Calculations on the reaction N-H* + Hf(OiPr)4 → N-Hf(OiPr)3* + iPrOH (Hf(OiPr)4 = tetraisopropoxohafnium) at a full inhibitor layer of acetylacetone (enol) (bound by Hacac + NH2* → C5H7O2* + NH3; 3.4 per nm²) on a-Si$_3$N$_4$ with 4.3 NH$_2$/nm² and 4.3 NH/nm² (lateral cell area 1.16 nm², under 10 Pa of gas) with transition-state theory on HSE06-D3(BJ)//r²SCAN+rVV10 (remark: not checked against measurements; crowded by its periodic images; from a constrained structure, not a true saddle; its edge-sharing tetrahedra may be unusually reactive; one patch of a glass that a learned potential made; the slab has a lower form; with estimated vibrations) yield a Arrhenius activation energy of the reaction from the adsorbed state (250 °C) of 5.76 eV and a log10 of the rate constant of the reaction from the adsorbed state in s⁻¹ (250 °C) of -42.4. Calculations on the reaction O-H* + AlMe3 → O-AlMe2* + CH4 (AlMe3 = trimethylaluminium) on methylated amorphous SiO2 (a model of SiOCH), with 2.8 Si-CH3 and 1.4 OH per nm² (1.45 nm² cell, gas at 10 Pa) with transition-state theory on rev-vdW-DF2//r²SCAN+rVV10 (remark: this method missed its lab check on sticking probabilities; one patch of a glass that a learned potential made; the slab may have a lower form) yield a Arrhenius activation energy of the reaction from the adsorbed state (250 °C) of 0.26 eV, a log10 of the rate constant of the reaction from the adsorbed state in s⁻¹ (250 °C) of 10.2, a log10 of the reverse rate constant in s⁻¹ (250 °C) of -4.1 and a log10 of the reaction probability per collision (250 °C) of -0.6. With transition-state theory on r²SCAN+rVV10, we obtain for the reaction [C5H7O2]* + HfCpCl3 → Cl* + [C5H7O2]Hf(C5H5)Cl2* (HfCpCl3 = trichloro(cyclopentadienyl)hafnium) at a full inhibitor layer of acetylacetone (enol) (bound by Hacac → C5H7O2* + ½ H2; 2.7 per nm²) on bare W(110) (1.48 nm² cell, gas at 10 Pa) (remark: not checked against measurements; from a constrained structure, not a true saddle; with estimated vibrations) a Arrhenius activation energy of the reaction from the adsorbed state (250 °C) of 1.88 eV, a log10 of the prefactor of the reaction from the adsorbed state in s⁻¹ (250 °C) of 12.2, a log10 of the rate constant of the reaction from the adsorbed state in s⁻¹ (250 °C) of -5.9, a log10 of the reverse rate constant in s⁻¹ (250 °C) of 0.6 and a log10 of the forward rate per site in s⁻¹, ignoring the reverse reaction (250 °C) of -15.1. Calculations on the reaction HfCp(NMe2)3 → C11H22HfN3* + H* (by C-H scission; HfCp(NMe2)3 = (cyclopentadienyl)tris(dimethylamido)hafnium) at a full inhibitor layer of trichloro(propyl)silane (bound by Si(nPr)Cl3 → SiC3H7Cl* + 2 Cl*; 1.3 per nm²) on bare Ru(0001) (1.57 nm² cell, gas at 10 Pa) with transition-state theory on rev-vdW-DF2//r²SCAN+rVV10 (remark: not checked against measurements; the inhibitors move aside, over an unknown barrier; with estimated vibrations) yield a Arrhenius activation energy of the reaction from the adsorbed state (250 °C) of 1.19 eV, a log10 of the rate constant of the reaction from the adsorbed state in s⁻¹ (250 °C) of 1.6, a log10 of the reverse rate constant in s⁻¹ (250 °C) of 7.9 and a log10 of the reaction probability per collision (250 °C) of 0.0. Calculations on the reaction OH* + aniline → NHPh* + H2O on amorphous HfO$_2$ with 6.7 OH/nm² (lateral cell area 1.19 nm², under 10 Pa of gas) with transition-state theory on rev-vdW-DF2//r²SCAN+rVV10 (remark: this method missed its lab check on sticking probabilities; one patch of a glass that a learned potential made) yield a Arrhenius activation energy of the reaction from the adsorbed state (250 °C) of 0.88 eV, a log10 of the rate constant of the reaction from the adsorbed state in s⁻¹ (250 °C) of 4.7 and a log10 of the reaction probability per collision (250 °C) of -5.0. With transition-state theory on r²SCAN+rVV10, we obtain for the reaction Mo(CO)6 → Mo(CO)5* + CO at a full inhibitor layer of butylamine (bound by BuNH2 + OH* → C4H10N* + H2O; 3.6 per nm²) on amorphous Al2O3 with 7.2 OH per nm² (1.11 nm² cell, gas at 10 Pa) (remark: not checked against measurements; an unconfirmed saddle; one patch of a glass that a learned potential made; the slab has a lower form; with estimated vibrations) a Arrhenius activation energy of the reaction from the adsorbed state (250 °C) of 1.32 eV, a log10 of the prefactor of the reaction from the adsorbed state in s⁻¹ (250 °C) of 11.3, a log10 of the rate constant of the reaction from the adsorbed state in s⁻¹ (250 °C) of -1.4, a log10 of the reverse rate constant in s⁻¹ (250 °C) of 11.3 and a log10 of the reaction probability per collision (250 °C) of -13.7. Calculations on the reaction C2H5O* + H2O → EtOH + OH* at a full inhibitor layer of ethanol (bound by EtOH → C2H5O* + ½ H2; 4.7 per nm²) on clean Cu(111) (lateral cell area 1.48 nm², under 10 Pa of gas) with transition-state theory on r²SCAN+rVV10 (remark: this method missed its lab check on layers' densities and losses; includes a rearrangement of the surface) yield a Arrhenius activation energy of the reaction from the adsorbed state (250 °C) of 0.32 eV, a log10 of the prefactor of the reaction from the adsorbed state in s⁻¹ (250 °C) of 13.7 and a log10 of the rate constant of the reaction from the adsorbed state in s⁻¹ (250 °C) of 10.5.